table salt (R3m, no. 160), ε_biax = -3% in the (11-20) plane; DFT-r2SCAN; hole mass (harmonic mean over directions): 2.134 m_e; energy relative to the unstrained cell: 1.542 meV/atom; mean in-plane stress, positive in tension: -0.176 GPa
BaSbO3 (C2/m), +2.25% uniaxial strain along [001]; DFT-PBEsol (remark: doubtful); hole mass (harmonic mean over directions): 0.643 m_e
MgZnO2 (P3m1, no. 156); rSCAN (remark: doubtful); hole mass (harmonic mean over directions): 0.847 m_e
sodium selenate (Cmcm, no. 63), under uniaxial strain of -0.75% in the [010] direction; DFT-PBEsol; hole mass (harmonic mean over directions): 3.241 m_e; energy relative to the unstrained cell: 0.240 meV/atom; uniaxial stress, positive in tension: -0.486 GPa
AlPO4 (P6222); WC (remark: doubtful); hole mass (harmonic mean over directions): 3.380 m_e
PbMgS2 (P3m1, no. 156); GLLB-SC; hole mass (harmonic mean over directions): 0.724 m_e
C6H8O4 (P1, no. 1), pressurized to 4 GPa; rMGGAC (remark: doubtful); hole mass (harmonic mean over directions): 4.285 m_e
MgTaVO6 (Cm); mBJ (remark: doubtful); hole mass (harmonic mean over directions): 2.799 m_e
AuScO2 (R-3m, no. 166); r2SCAN+D3(BJ); hole mass (harmonic mean over directions): 0.393 m_e
InBiSb2O8 (I-4, no. 82); DFT-r2SCAN; hole mass (harmonic mean over directions): 1.959 m_e
silver tantalate (Pm-3m, no. 221); DFT-r2SCAN; hole mass (harmonic mean over directions): 1.610 m_e; shear modulus (Hill average): 101.4 GPa; Young's modulus (Hill average): 264.9 GPa; elastic constant C11: 464.6 GPa; elastic constant C12: 109.0 GPa
magnesium hafnate (P4mm, no. 99); DFT-PBEsol (remark: doubtful); hole mass (harmonic mean over directions): 1.702 m_e
Al5PAs3Sb (C2, no. 5), C2 configuration, 50% heteroatomic pairs; AK13; hole mass (harmonic mean over directions): 0.379 m_e
Lu3SbO3 (C2/m, no. 12); DFT-r2SCAN; hole mass (harmonic mean over directions): 0.301 m_e
C5H8Te3 (C2/c); TASK; hole mass (harmonic mean over directions): 1.915 m_e
post-perovskite magnesium metasilicate; AM05 (remark: doubtful); hole mass (harmonic mean over directions): 1.089 m_e